| formula | space group | case | method | remark | top zone-centre optical mode [1/cm] |
|---|---|---|---|---|---|
| trigonal CsLiPtF6 | P312, no. 149 | - | DFT-r2SCAN | without LO-TO splitting | 589 |
| cubic Fr2LuAgBr6 | Fm-3m, no. 225 | +1.5% [110] uniaxial strain | r²SCAN+D3(BJ)-ATM | without LO-TO splitting | 187 |
| orthorhombic ordered Cd0.5Zn0.5O | C222, no. 21 | - | DFT-r2SCAN | without LO-TO splitting | 530 |
| monoclinic Pt5Li | C2/m, no. 12 | - | DFT-PBEsol | without LO-TO splitting | 424 |
| Hf2ZrVN4 | P4mm | - | PET-OMat-S (machine-learned potential) | not the ground state; without LO-TO splitting | 668 |
| orthorhombic RuGa2 | Fddd, no. 70 | pressure: 4.5 GPa | PET-OMat-S (machine-learned potential) | without LO-TO splitting | 288 |
| Hg2GaAl | C2/m | - | DFT-HSE06 | without LO-TO splitting | 227 |
| trigonal SnSTe | P3m1, no. 156 | - | r²SCAN+D3(BJ) | without LO-TO splitting | 299 |
| trigonal KLiBe2As2 | P-3m1, no. 164 | - | DFT-PBEsol | without LO-TO splitting | 570 |
| rhombohedral TaMoCN | R3m, no. 160 | - | PET-OMAD-S (machine-learned potential) | without LO-TO splitting | 718 |
| cotunnite-type lead bromide | - | - | DFT-r2SCAN | without LO-TO splitting | 149 |
| monoclinic PbCdSn2Te4 | C2/m, no. 12 | - | DFT-r2SCAN | without LO-TO splitting | 115 |
| monoclinic ordered CdS0.25Se0.75 | Pm, no. 6 | -0.8% isotropic strain within the (001) plane | PET-OMat-S (machine-learned potential) | without LO-TO splitting | 250 |
| rhombohedral Al3B2P5 | R3m, no. 160 | - | DFT-PBEsol | without LO-TO splitting | 711 |
| CrB-type yttrium monosilicide | - | +3% isotropic strain within the (100) plane | vdW-DF3-opt2 | without LO-TO splitting | 297 |
| delta′-dititanium nitride | - | -3% biaxial (100) strain at constant perpendicular cell length | GFN1-xTB (tight binding) | without LO-TO splitting | 411 |